We ran r2SCAN+rVV10 on the reaction Mo(NtBu)2(NMe2)2 → Mo(NtBu)2(NMe2)* + NMe2* (Mo(NtBu)2(NMe2)2 = bis(tert-butylimido)bis(dimethylamido)molybdenum) on native cobalt oxide, modelled as wurtzite CoO(0001) with 5.7 bridging OH/nm² (1.40 nm² cell) and found that its Mo–O separation at the saddle point for the bond that forms is 2.19 Å, its N–Co separation at the saddle point for the bond that forms is 1.91 Å, its dTS(Mo–N) of the bond cleaved in the reaction is 3.10 Å and its lower bound on the saddle-point imaginary frequency is 110 cm^-1.
When the reaction MoO2Cl2 → MoO2Cl* + Cl* on hydroxylated (0001) surface of hexagonal La2O3 with 10.0 OH groups per nm² (1.20 nm² cell) is calculated with r2SCAN+rVV10 (remark: an unconfirmed saddle; other bonds change too; the slab has a lower form; the surface has many forms, and lower ones may exist), the Mo–O separation at the saddle point for the bond that forms is 1.87 Å, the Cl–La separation at the saddle point for the bond that forms is 2.90 Å, the dTS(Mo–Cl) of the bond cleaved in the reaction is 3.02 Å and the lower bound on the saddle-point imaginary frequency is 22 cm^-1.
We ran r2SCAN+rVV10 on the reaction Mo(CO)6 → Mo(CO)5* + CO on SiO2(101) (α-cristobalite, 4.9 single SiOH/nm²) (1.63 nm² cell) and found that its Mo–O separation at the saddle point for the bond that forms is 2.72 Å, its dTS(Mo–C) of the bond cleaved in the reaction is 2.83 Å, its lower bound on the saddle-point imaginary frequency is 112 cm^-1 and its zero-point energy difference between the transition state and the separated reactants is -0.03 eV.
We ran r2SCAN+rVV10 on the reaction MoO2(acac)2 → MoO2(acac)* + acac* (MoO2(acac)2 = bis(acetylacetonato)dioxomolybdenum) on bare TiN(100) slab (1.78 nm² cell) (remark: the saddle may be that of another motion) and found that its Mo-O interatomic distance at the TS geometry (shorter of two bonds broken in the reaction) is 3.97 Å, its longer of the two scissile Mo–O bond lengths in the TS geometry is 4.92 Å and its lower bound on the saddle-point imaginary frequency is 85 cm^-1.
We ran r2SCAN+rVV10 on the reaction Mo(CO)6 → Mo(CO)5* + CO on Si0.5Ge0.5(100), with OH on each dimer's Si and H on its Ge, on alternate sides of the row (1.22 nm² cell) (remark: one random arrangement of the alloy) and found that its Mo–O separation at the saddle point for the bond that forms is 2.69 Å, its dTS(Mo–C) of the bond cleaved in the reaction is 2.73 Å, its lower bound on the saddle-point imaginary frequency is 117 cm^-1 and its zero-point energy difference between the transition state and the separated reactants is -0.01 eV.
When the reaction MoO2(acac)2 → MoO(acac)2* + O* (MoO2(acac)2 = bis(acetylacetonato)dioxomolybdenum) on clean Ru(0001) (1.57 nm² cell) is calculated with r2SCAN+rVV10 (remark: an unconfirmed saddle), the dTS(Mo–O) of the bond cleaved in the reaction is 2.66 Å and the lower bound on the saddle-point imaginary frequency is 50 cm^-1.